| Compound | Symmetry | Functional | Theoretical bandgap [eV] |
|---|---|---|---|
| NaCdSb | Pbca | G0W0 with spin-orbit coupling | 0.20 |